First-principles data

Calculations on Co₃RuSi₈ (R3̄m, #166) (under an applied pressure of 5 GPa) with PET-OMAD-S (machine-learned potential) yield a volume of 12.7 Å³/atom.

Calculations on ordered Ta₀.₂Nb₀.₈N (R3̄m, #166) with PET-OMAD-S (machine-learned potential) yield an elastic constant C44 of 212.3 GPa.